We ran scalar-relativistic Hartree-Fock on a two-atom system of uncharged Nb and Lu in free space (lowest electronic state found, spin-unrestricted) (remark: unlike r2SCAN's) and found that its net unpaired electron count at an internuclear distance of 1.4 Å is 2, its net unpaired electron count at an internuclear distance of 1.5 Å is 2, its net unpaired electron count at an internuclear distance of 1.6 Å is 2, its net unpaired electron count at an internuclear distance of 1.8 Å is 2, its net unpaired electron count at an internuclear distance of 2 Å is 6 and its net unpaired electron count at an internuclear distance of 2.2 Å is 6. We ran r2SCAN+rVV10 in VASP on TaCl5/a-Al2O3 (7.2 F nm⁻²) (coverage 0.90 per nm², intact) (remark: not checked against measurements; one small patch, and a learned potential made the glass; the surface is metastable, as it has a lower form; a bond of the surface opens) and found that its E_ads (negative for stable adsorption) is -1.49 eV. We ran transition-state theory on RPBE//r2SCAN+rVV10 on the reaction AsH3(g) → AsH2* + H* (dissociative adsorption) at the two atoms of one dimer (bare Ge and bare Ge) on otherwise Cl-terminated Ge(001)-(2×1) (2.56 nm² cell) (remark: r2SCAN+rVV10 missed its lab check on barriers) and found that its base-10 logarithm of the per-site rate (s⁻¹, per free site) of barrier crossing from the gas at 1 Torr and 300 °C is -0.9, its base-10 logarithm of the per-site rate (s⁻¹, per free site) of barrier crossing from the gas at 1 Torr and 400 °C is -0.4, its base-10 logarithm of the per-site rate (s⁻¹, per free site) of barrier crossing from the gas at 1 Torr and 500 °C is -0.1, its base-10 logarithm of the rate constant (s⁻¹) at 300 °C, with the adsorbed state as the initial state is 5.7, its base-10 logarithm of the rate constant (s⁻¹) at 400 °C, with the adsorbed state as the initial state is 6.8 and its base-10 logarithm of the rate constant (s⁻¹) at 500 °C, with the adsorbed state as the initial state is 7.5. When Ir_i in amorphous Al2O3 (charge +2, Fermi level at mid-gap, mean over cells' lowest sites) is calculated with r²SCAN (remark: not checked against measurements; a learned potential made the glass; the glass settled further in some cells), the dissolution energy relative to bulk Ir is 4.84 eV and the solution energy relative to a free Ir atom is -2.27 eV.